Simulation summary

SnPtS₃Se in #8, P substitutional on Se (P_Se) (next to 3 Sn), 1 out of 6
functional: r²SCAN+D3(BJ)-ATM+SOC
remark: doubtful: it includes the strain energy of another functional's geometry
substitutional energy: 2.08 eV

TiNb₂C₂ in #15, Si substitutional on C (Si_C), 1 out of 12
functional: SevenNet-0 (machine-learned potential)
substitutional energy: 2.39 eV

SrNiAs₂ in #15, Ge substitutional on As (Ge_As) (4-fold site), 1 out of 16
functional: HSE06
substitutional energy: 0.52 eV

Ca₄BiTe₂I in #139, Si substitutional on Bi (Si_Bi), 1 out of 4
functional: r2SCAN
remark: doubtful
substitutional energy: 2.38 eV

Cd₂HgSe₂Te in #44, As substitutional on Te (As_Te), 1 out of 5
functional: r²SCAN+D4
substitutional energy: 1.36 eV

Ca₄Cu in #2, Ag substitutional on Cu (Ag_Cu), 1 out of 6
functional: PET-OMAD-S (machine-learned potential)
remark: doubtful
substitutional energy: -0.43 eV

Ta₂Nb₃VC₃ in #156, Cr substitutional on vanadium (Cr_V), 1 out of 4
functional: PBEsol
substitutional energy: 0.74 eV

AgAlS2 in Pna21, Cl substituting for S (site 2 of 2), 1 in 16
functional: r2SCAN
substitutional energy: 2.02 eV